Simulation summary

rVV10 gives HBiS2 (space group C2/m) a mean Bi NN distance of 2.764 Å.
r2SCAN gives monoclinic BiSb3O2Se4 (space group Cm) a mean Bi NN distance of 2.291 Å and a mean Sb NN distance of 2.176 Å.